Calculated properties

r2SCAN+rVV10 predicts that Cd2CaO3 [Imm2, No. 44] has a net magnetization of 0.00 μ_B/atom. r2SCAN+DMFT at 600 K, paramagnetic gives Ir2In2O7 [Fd-3m, No. 227] a DMFT instantaneous local magnetic moment of 1.391 μB and a paramagnetic DMFT band gap of 0.0 eV. DFT-r2SCAN predicts that CdCa2P2 [Cmc2_1, No. 36] has a net magnetization of 0.00 μ_B/atom. DFT-r2SCAN predicts that the (001) surface of ThCo2Sn2 [P4/nmm] has a workfunction of 4.35 eV.